{"formula": "Na5PS", "sg": "P4/mmm", "xc": "BEEF-vdW", "V/N [Å³ per atom]": 22.5}
{"formula": "AgAlSe2", "sg": "R-3m", "xc": "RPA@r2SCAN", "formation energy per atom [eV/atom]": -0.69}
{"formula": "La₃In₂Ga", "sg": "#164", "case": "+0.75% strain applied along the [112̄0] axis", "xc": "r2SCAN", "DOS near E_F (about ±0.2 eV) [states/eV per atom]": 0.494, "energy relative to the unstrained structure [meV/atom]": 0.327, "uniaxial normal stress (compression negative) [GPa]": 0.445}
{"formula": "RbKCaH₄", "sg": "#107", "case": "[001]–[100] shear strain: +3.6%", "xc": "RS-DDH", "theoretical bandgap energy [eV]": 5.89}
{"formula": "Sb₄S₃SeTe₂", "sg": "#160", "xc": "r2SCAN+D3(BJ)", "formation energy per atom [eV/atom]": -0.22}
{"formula": "SrMg₄S₅", "sg": "#12", "xc": "r2SCAN", "average distance from the Mg site to its 6 nearest neighbors [angstrom]": 2.658}
{"formula": "ZrTa₂Ga₄", "sg": "#139", "xc": "PBEsol", "wavenumber of the lowest-lying optical phonon at the Brillouin zone centre (negative if imaginary) [cm-1]": 71.92, "ab-plane electron-phonon resistivity at room temperature [μΩ·cm]": 36.41, "c-axis electron-phonon resistivity at room temperature [μΩ·cm]": 35.72, "electron-phonon coupling strength λ": 0.200, "mean free path l_e of conduction electrons at room temperature [nm]": 10.83}
{"formula": "Ru₂AlP", "sg": "#123", "xc": "PBEsol", "remark": "without LO-TO splitting", "highest Γ-point phonon frequency [cm-1]": 451}
{"formula": "La₅NaS₈", "sg": "#82", "xc": "HSE06", "theoretical bandgap energy [eV]": 2.87}
{"formula": "TaWV₄", "sg": "#65", "xc": "PBEsol", "DOS near E_F (about ±0.2 eV) [states/eV per atom]": 1.367, "G_H [GPa]": 45.72, "polycrystalline Young's modulus (Hill) [GPa]": 128.1, "ν_H": 0.401, "longitudinal acoustic velocity (polycrystalline average) [km s⁻¹]": 4.988, "transverse sound velocity v_t of the polycrystalline aggregate [km s⁻¹]": 2.027}
{"formula": "Sr₂GaBiO₆", "sg": "#12", "xc": "HSE06", "remark": "doubtful", "hole effective mass m_h* harmonically averaged over directions [m_0]": 1.599}
{"formula": "ScBr2I", "sg": "P63/mmc", "case": "on the lattice of TlBr2I", "xc": "MACE-MPA-0 (machine-learned potential)", "remark": "without LO-TO splitting", "highest Γ-point phonon frequency [cm-1]": 156}
{"formula": "MgGeAs₂", "sg": "#33", "xc": "PBEsol", "formation energy per atom [eV/atom]": -0.23}
{"formula": "GaAlB₃N₅", "sg": "#160", "xc": "PBEsol", "theoretical bandgap energy [eV]": 2.27}
{"formula": "VRuCoSi₃", "sg": "#160", "xc": "SevenNet-l3i5 (machine-learned potential)", "remark": "without LO-TO splitting", "highest Γ-point phonon frequency [cm-1]": 331}
{"formula": "CsAgS", "sg": "#187", "xc": "r2SCAN", "wavenumber of the lowest-lying optical phonon at the Brillouin zone centre (negative if imaginary) [cm-1]": 66.40}